rev-vdW-DF2//r2SCAN+rVV10 gives TiCl4 adsorbed on diamond(100)-(2×1), with one H on each dimer atom (coverage 0.99 per nm², intact) (remark: not checked against measurements; the gap nearly closes, so it's sensitive to the cell and method) an adsorption energy (negative if bound) of -0.33 eV.

hybrid DFT (HSE06) predicts that a Si dangling bond (backed by two Si and one O) with P in place of the Si near the interface of La-doped HfO2/SiO2 on Si(001) (0.4 Å into the Si from interface 4, the lower (001) face of Si against SiO2) (remark: one site in one model; not checked against measurements) has a passivation reaction energy (negative if exothermic) exchanging atoms with black P and Si (Fermi level at mid-gap of Si) of -0.29 eV.

DFT (r2SCAN) predicts that polar orthorhombic (Pca21) Hf0.5Zr0.5O2 ((111) film at -1% biaxial strain, one quasi-random Hf16Zr16O64 cell, single domain, axis 1 the long one and 3 along the polarization as counted from fluorite) (remark: not checked against measurements) has a piezoelectric constant e33 of -1.50 C/m², a piezoelectric constant e31 of -1.58 C/m², a piezoelectric constant e32 of -1.65 C/m², a piezoelectric constant e15 of -0.23 C/m² and a piezoelectric constant e24 of 0.70 C/m².

LAK on r2SCAN geometries gives a Ga atom (bonded to 5 O; 3.14 Å from the defect) at an O vacancy (charge 0; the missing O was bonded to 2 In and 1 Ga; nearest metals In at 1.7 Å, In at 2.3 Å, Ga at 2.4 Å, Ga at 3.1 Å and Zn at 3.5 Å) in amorphous 3:1:2 indium-gallium-zinc oxide (remark: such values missed their lab check; a learned potential made the glass; it may ionize in a larger cell) a quadrupole coupling C_Q of ⁷¹Ga of -19.1 MHz.

DFT (r2SCAN) predicts that interstitial Ir in β-Si3N4 (net spin 1 μB at charge -2 and 0 μB at charge -3, in a metastable form at charge -2) (remark: one charge is never the lowest (negative U); such values missed their lab check) has a relaxation energy (charge -2, from the geometry of charge -3) of 0.95 eV, a Huang Rhys factor (charge -2, from the geometry of charge -3) of 28, an effective phonon energy (charge -2, along the -2/-3 configuration coordinate) of 28 meV, a relaxation energy (charge -3, from the geometry of charge -2) of 1.24 eV, a Huang Rhys factor (charge -3, from the geometry of charge -2) of 34 and an effective phonon energy (charge -3, along the -2/-3 configuration coordinate) of 32 meV.

DFT (r2SCAN) predicts that an O atom (neighbours Ga at 1.90 Å (which has 3 O), Ga at 2.14 Å (5 O), In at 2.20 Å (5 O), In at 2.21 Å (5 O); 2.29 Å from the defect) at an O vacancy (charge +1; the missing O was bonded to 1 In, 1 Ga and 2 Zn; nearest metals Ga at 1.6 Å, Zn at 1.9 Å, Zn at 2.3 Å, In at 2.7 Å and Ga at 3.5 Å) in amorphous 1:3:2 indium-gallium-zinc oxide (remark: not checked against measurements; a learned potential made the glass; this form is never the stable one in HSE06) has an isotropic ¹⁷O hyperfine coupling of -46.5 MHz, a principal ¹⁷O hyperfine value (smallest in size) of -36.4 MHz, a principal ¹⁷O hyperfine value (middle in size) of -36.7 MHz and a principal ¹⁷O hyperfine value (largest in size) of -66.5 MHz.

binary-encounter-Bethe (BEB) theory on Hartree-Fock orbitals with an ωB97M-V threshold predicts that gaseous AlH2(NiPr2) (name: (diisopropylamido)dihydridoaluminium) (remark: not checked against measurements) has a total electron-impact ionization cross section at 10 eV of 0.339 Å², a total electron-impact ionization cross section at 12 eV of 0.793 Å², a total electron-impact ionization cross section at 15 eV of 2.58 Å², a total electron-impact ionization cross section at 20 eV of 7.46 Å², a total electron-impact ionization cross section at 30 eV of 14.6 Å² and a total electron-impact ionization cross section at 50 eV of 20.4 Å².

ωB97M-V//ωB97X-D3(BJ) predicts that the product complex of the gas-phase ligand exchange Ir(acac)(CO)2 + Zn(C2H5)2 → Ir(C2H5)(CO)2 + Zn(C2H5)(acac) (singlet; acac: acetylacetonate) (remark: not checked against measurements) has an enthalpy at 298 K relative to the separated reactants of -49.1 kJ/mol.

PBE0-D3(BJ)//ωB97X-D3(BJ) predicts that gaseous PMe2(iPr) (name: isopropyldimethylphosphine) (remark: not checked against measurements) has an adiabatic ionization energy of 7.41 eV.

r2SCAN ΔSCF on r2SCAN+rVV10 geometries predicts that an O atom (in a molecule with no bond to the surface; bonded to C; accepting 2 H bonds from O) of intact adsorbed hexafluoroacetylacetone (enol) on amorphous SiO2 bearing 4.1 OH groups per square nanometer (coverage 0.69 per nm²) (remark: its lab check passed, but had no case like this; one small patch, and a learned potential made the glass; the surface is metastable, as it has a lower form) has a core-level O 1s binding energy (from the vacuum level of the adsorbate-free surface, calibrated to one measured line) of 538.45 eV, a core-level O 1s binding-energy shift (relative to the substrate's own line) of 0.25 eV, an initial-state part of the O 1s shift (relative to the substrate's own line) of 0.78 eV and a final-state (screening) part of the O 1s shift (relative to the substrate's own line) of -0.53 eV.

transition-state theory on optB88-vdW//r2SCAN+rVV10 predicts that the reaction PCl3 → PCl2* + Cl* (opening one of the surface's Si-Si bonds) on H/Si(100)-(2×1) at one H per dimer atom (1.18 nm² cell, gas at 10 Pa) (remark: r2SCAN+rVV10 missed its lab check on sticking probabilities; with estimated vibrations) has a log10 of the net rate per site in s⁻¹, ignoring competing reactions (150 °C) of -14.0, a log10 of the net rate per site in s⁻¹, ignoring competing reactions (250 °C) of -11.4, a log10 of the net rate per site in s⁻¹, ignoring competing reactions (350 °C) of -9.6 and a log10 of the net rate per site in s⁻¹, ignoring competing reactions (450 °C) of -8.2.

ωB97M-V//ωB97X-D3(BJ) predicts that the gas-phase dissociative ionization e⁻ + MoI → Mo⁺ + I + 2 e⁻ (remark: not checked against measurements; includes a large, rough spin-orbit shift) has a thermochemical threshold energy at 0 K of 9.49 eV.

r2SCAN+rVV10//rev-vdW-DF2 predicts that the reaction MoO2Br2* + Al* → MoO2Br* + AlBr* on the Mo(111) surface (remark: this method puts whole depositions too far uphill) has a reaction energy (each species adsorbed separately) of -0.05 eV.

DFT (r2SCAN) predicts that an O atom (bonded to 1 In, 1 Ga and 1 Zn at 1.80 to 2.15 Å) in amorphous 2:3:1 indium-gallium-zinc oxide (defect-free, quenched sample 1) (remark: such values missed their lab check; a learned potential made the glass) has a quadrupole coupling C_Q of ¹⁷O of 3.81 MHz and a field-gradient asymmetry η of 0.19.

DFT (r2SCAN) gives B at the Zn position in ZnInGaO4 in R3m (ordered model, charge +1) a displacement of B from the lattice site of 0.07 Å.

rev-vdW-DF2 predicts that the elementary step Zn(C2H5)F* + * → ZnF* + C2H5* on W(110) (remark: this method missed its lab check; an adsorbate has partly split; no saddle, as the path falls straight to the products; further bonds break past the saddle; the top lies below the separated reactants or products) has an energy of the proposed path's top above the adsorbed reactant of -0.06 eV.

scalar-relativistic r2SCAN predicts that an isolated pair of neutral Cu and Ba atoms (lowest electronic state found) has a highest occupied orbital energy (0.3 Å apart) of -2.68 eV, a highest occupied orbital energy (0.35 Å apart) of -2.76 eV, a highest occupied orbital energy (0.4 Å apart) of -2.13 eV, a highest occupied orbital energy (0.45 Å apart) of -3.29 eV, a highest occupied orbital energy (0.5 Å apart) of -3.28 eV and a highest occupied orbital energy (0.6 Å apart) of -2.66 eV.

hybrid DFT (HSE06) predicts that the complex formed by the O vacancy and C at the N position in sinoite (Si2N2O) (charge 0, spin 1/2, about C1 symmetry, nucleus: C with 3 Si at 1.81 to 1.84 Å, part of the defect and with the most spin) has a principal ¹³C hyperfine value (smallest in size) of -8.30 MHz, a principal ¹³C hyperfine value (middle in size) of -8.52 MHz, a principal ¹³C hyperfine value (largest in size) of 188 MHz and a core-polarization part of the isotropic ¹³C hyperfine coupling of -74.5 MHz.

harmonic transition-state theory on r2SCAN+rVV10//rev-vdW-DF2 gives CHCHCHC* dissociation into CHCHC* and CH* on the Al/Sc-terminated Al3Sc(111) surface (remark: the same calculation in rev-vdW-DF2 missed its lab check on barriers; a much lower path may exist) a log10 of the forward rate constant in s⁻¹ (200 °C) of -2.2, a log10 of the forward rate constant in s⁻¹ (300 °C) of 0.5, a log10 of the forward rate constant in s⁻¹ (400 °C) of 2.4 and a log10 of the backward rate constant in s⁻¹ (300 °C, per site at unit coverages) of 4.0.

ωB97M-V//ωB97X-D3(BJ) predicts that the gas-phase dissociative electron attachment e⁻ + SiCl2(NMe2) → SiCl2⁻ + NMe2 (remark: not checked against measurements) has a thermochemical threshold energy at 0 K of 1.03 eV.

PBE0-D3(BJ)/SMD//B3LYP-D4 with no outer waters and a literature proton hydration energy predicts that the acid ionization of [Co(C3H4N2)(H2O)5]³⁺ in water to H⁺ and the conjugate base [Co(C3H3N2)(H2O)5]²⁺ (ligand, in any protonation state: imidazole) (remark: the same calculation in ωB97M-V/SMD missed its lab check; the method's mean absolute error on like measurements is 4.1 log units; a ligand is largely a radical, so the oxidation state is only formal; a species may have a lower form) has a pKa at 25 °C of -5.1.

r2SCAN+rVV10 predicts that antipolar orthorhombic (Pbca) Hf0.5Zr0.5O2 with Ga on 6.25% of the cation sites and compensating vacancies on 1.56% of the O sites (clamped to the polar phase's (111) plane at +1% biaxial strain, in its own lowest orientation, one quasi-random Hf15Zr15Ga2O63 cell) has an effective coordination number of Ga of 4.9, a mean bond length of Ga of 1.973 Å, an effective coordination number of Hf of 6.8, a mean bond length of Hf of 2.139 Å, an effective coordination number of Zr of 6.6 and a mean bond length of Zr of 2.147 Å.

r2SCAN+rVV10 predicts that the coincidence interface of Ru(0001) with N-terminated TiN(111) (matched at 16:13 surface cells, rotated by 13.9°, TiN strained by 0.3% and 0.3%) (remark: not checked against measurements; an idealized interface) has a work of cleaving inside the Ru, leaving its interfacial layer attached of 6.57 J/m².

LAK on r2SCAN geometries predicts that a Ga atom (bonded to 4 O; 3.84 Å from the defect) at interstitial H (charge -1; as H on metal; nearest metals In at 1.9 Å, In at 2.3 Å, In at 2.7 Å, In at 3.2 Å and Ga at 3.4 Å) in a-In-Ga-O (cation ratio In:Ga = 1:1) (remark: such values missed their lab check; a learned potential made the glass; usually not the lowest form at this charge) has a quadrupole coupling C_Q of ⁷¹Ga of 15.5 MHz.

r2SCAN+rVV10 gives a free-standing (111) slab of polar orthorhombic (Pca21) ZrO2 with 5 cation layers (polar axis c, with 3 NH3 taken up on each face per 46 Å² cell) (remark: not checked against measurements; sensitive to the arrangement of H; the k-mesh can miss a band edge) an ionisation energy (polarization's positive face) of 3.13 eV and an ionisation energy (polarization's negative face) of 4.44 eV.

PBEsol on HSE06 geometries predicts that the O vacancy in rutile (TiO2) (charge +1, spin 1/2, about Cs symmetry, nucleus: O with 3 Ti at 1.87 to 2.00 Å, 2.0 Å from the atom with the most spin) (remark: the defect's images may have set the spin's place; its structure isn't quite that of the measured centre) has an isotropic ¹⁷O hyperfine coupling a of 4.94 MHz, an axial ¹⁷O hyperfine coupling b (A∥ = a + 2b) of -2.29 MHz and a net spin on the atom (in its Voronoi cell) of 0.013 electrons.

scalar-relativistic Hartree-Fock predicts that an isolated neutral Zr–Ru atom pair (lowest electronic state found, relative to the separate atoms) (remark: not checked against measurements) has an interaction energy (0.3 Å apart) of 10520.9 eV, an interaction energy (0.35 Å apart) of 7156.0 eV, an interaction energy (0.4 Å apart) of 5084.1 eV, an interaction energy (0.45 Å apart) of 3562.7 eV, an interaction energy (0.5 Å apart) of 2565.8 eV and an interaction energy (0.6 Å apart) of 1445.2 eV.

rev-vdW-DF2 gives the CH(CH2CH3)CH2CH2CH2CH2 ring adsorbed on Rh(211) a zero-point energy change on adsorption of -0.11 eV, a net Bader charge on the adsorbate of 0.00 e, a work function change on adsorption (one adsorbate per 1.07 nm²) of -0.61 eV and a highest harmonic wavenumber of the adsorbate of 3003 cm-1.

r2SCAN-D4/SMD//B3LYP-D4 gives Si–Ge bond cleavage in SiH(GeH3)F-GeH3 (a cluster model of SiGe) by F⁻ in aqueous solution (3 further explicit waters, etchant at 1 mol/L, associative path) (remark: this method missed its lab check) a Gibbs energy of the product complex relative to the separated reactants (25 °C) of -76.7 kJ/mol.

DFT-PBEsol gives Be at the Ni position in B2 NiAl (remark: not checked against measurements) a change in formation energy at a hydrostatic volume change of -1.5% of -3 meV, a change in formation energy at a hydrostatic volume change of +1.5% of 0 meV, a change in formation energy at -2% biaxial strain in the (001) plane of -10 meV, a change in formation energy at +2% biaxial strain in the (001) plane of -9 meV, a change in formation energy at -1% strain under uniaxial stress along [100] of -2 meV and a change in formation energy at +1% strain under uniaxial stress along [100] of -1 meV.

PBEsol ΔSCF on r2SCAN+rVV10 geometries predicts that a surface Cu atom (bonded to 9 Cu, and to Si of the adsorbate; level with the adsorbate-free surface's top heavy atom; Cu-Cu 2.50 to 2.59 Å, Cu-adsorbate Si 2.57 Å) beside reacted SiH3(NiPr2) (split into C6H16NSi (on Cu) and H (on Cu)) on bare Cu(111) (coverage 1.14 per nm²) (remark: its lab check passed, but had no case like this; other products may be lower) has a core-level Cu 2p3/2 binding energy (from the Fermi level, calibrated to one measured line) of 932.75 eV and a core-level Cu 2p3/2 binding-energy shift (relative to the substrate's own line) of -0.06 eV.

optB88-vdW//rev-vdW-DF2 gives the dissociation of adsorbed COH into adsorbed CO and H on the Co/Si-terminated CoSi(100) surface (remark: not checked against measurements) a reaction energy (each species adsorbed separately) of -1.73 eV.